First-principles data

We ran the Bethe-Salpeter equation (on r2SCAN's bands) on ZrTl6Si2F18 (P-31m) and found that its BSE-calculated electron–hole binding energy of the lowest-lying spin-singlet exciton is 0.951 eV, its total oscillator strength per unit volume of the lowest-energy bright exciton is 1.56 per nm³, its first bright exciton's oscillator strength in its most strongly absorbed polarisation is 4.7 per nm³ and its singlet–triplet energy gap ΔEST is 1056.2 meV. When AgLuSe2 (P-3m1) is calculated with r2SCAN, of the electrons alone, at long wavelengths, the refr. index is 2.934 and the double refraction is 0.041. When ScMoC2 (P63/mmc) is calculated with DFT-PBEsol, the ω_log is 25.8 meV, the intrinsic London penetration depth is 75 nm, the clean-limit coherence length is 3 nm, the Fermi-surface variation of the superconducting energy gap Δ is 27 % and the product λ⟨ω²⟩ of EPC constant and mean square phonon frequency is 2613 meV². When Nb2O7Te (C2) is calculated with r2SCAN+D4, the lowest zone-centre optical mode frequency is 66 cm-1, the highest phonon frequency at Γ with the non-analytical term correction is 951 cm-1 and the minimum eigenvalue of the static dielectric tensor is 17.20. We ran rev-vdW-DF2 on SrZnCl4 (I41/a) and found that its volume is 25 A^3/atom. We ran r2SCAN+rVV10 on SnP2O4F5 (I4/m) and found that its E_form is -2.5 eV/atom. When IrRhS3 (R-3) is calculated with DFT-r2SCAN, the E_form is -0.6 eV/atom. When RhLiAs (Pnma) is calculated with DFT-r2SCAN, the net magnetic moment μ is 0.0 Bohr magnetons per atom.